Calculated properties

hexagonal lithium tantalum oxide (LiTaO3) [P6322, No. 182] / DFT-PBEsol / compression modulus: 192 GPa; vs measured: LiTaO3 (R3c): bulk modulus 125.9 GPa (single crystal, 298 K, constant E, Reuss value from measured single-crystal elastic constants)
cubic ordered Mg0.25Cd0.75O [Pm-3m, No. 221] / DFT-PBEsol / compression modulus: 148 GPa
YScInN3 [P3m1] / PET-OMat-S+D3(BJ) (machine-learned potential) / compression modulus: 176 GPa
KAuTe [P63/mmc] / DFT-PBEsol / compression modulus: 32 GPa